First-principles data

CrZrSbO6 (P4_2nm, #102)
functional: r2SCAN+U, with HSE06's ε∞
piezoelectric voltage coefficient g33 along the direction of its maximum: 13.6 mV m/N
maximum thickness-extensional electromechanical coupling k_t²: 0.4 %
maximum thickness-shear electromechanical coupling coefficient k²: 1.3 %
largest ratio of the squared effective piezoelectric coefficient e31,f to the absolute permittivity: 2.4 GPa

Zn3MnFe8O16 (R3m, #160)
functional: r2SCAN+U, with HSE06's ε∞
piezoelectric voltage coefficient g33 along the direction of its maximum: 2.9 mV m/N
maximum thickness-extensional electromechanical coupling k_t²: 0.0 %
maximum thickness-shear electromechanical coupling coefficient k²: 0.0 %
largest ratio of the squared effective piezoelectric coefficient e31,f to the absolute permittivity: 0.0 GPa

Y3FeO6 (Cmc2_1, #36)
functional: r2SCAN+U, with HSE06's ε∞
piezoelectric voltage coefficient g33 along the direction of its maximum: 15.8 mV m/N
maximum thickness-extensional electromechanical coupling k_t²: 0.2 %
maximum thickness-shear electromechanical coupling coefficient k²: 0.9 %
largest ratio of the squared effective piezoelectric coefficient e31,f to the absolute permittivity: 0.6 GPa

MgNi3B4O10 (P1, #1)
functional: r2SCAN+U, with HSE06's ε∞
piezoelectric voltage coefficient g33 along the direction of its maximum: 15.4 mV m/N
maximum thickness-extensional electromechanical coupling k_t²: 0.2 %
maximum thickness-shear electromechanical coupling coefficient k²: 0.2 %
largest ratio of the squared effective piezoelectric coefficient e31,f to the absolute permittivity: 0.5 GPa

CaLaFeMoO6 (P2_1, #4)
functional: r2SCAN+U, with HSE06's ε∞
piezoelectric voltage coefficient g33 along the direction of its maximum: 13.5 mV m/N
maximum thickness-extensional electromechanical coupling k_t²: 0.7 %
maximum thickness-shear electromechanical coupling coefficient k²: 1.5 %
largest ratio of the squared effective piezoelectric coefficient e31,f to the absolute permittivity: 1.0 GPa

Zn3MnSe4 (P-43m, #215)
functional: r2SCAN+rVV10, with HSE06's ε∞
piezoelectric voltage coefficient g33 along the direction of its maximum: 12.3 mV m/N
maximum thickness-extensional electromechanical coupling k_t²: 0.0 %
maximum thickness-shear electromechanical coupling coefficient k²: 0.1 %
largest ratio of the squared effective piezoelectric coefficient e31,f to the absolute permittivity: 0.0 GPa